Simulation summary

KPdTaSe3 (Cmcm, no. 63) by HSE06 -> calculated band gap 0.0 eV
RuSb2Te (Immm, no. 71) by r2SCAN -> calculated band gap 0.0 eV [measured: RuSb2Te (skutterudite, Im-3): band gap 1.2 eV]
Al3H9S2O15 (R3m, no. 160) by r2SCAN+rVV10 -> calculated band gap 6.2 eV
RaCu2S2 (I4/mmm, no. 139) by HSEsol -> calculated band gap 1.5 eV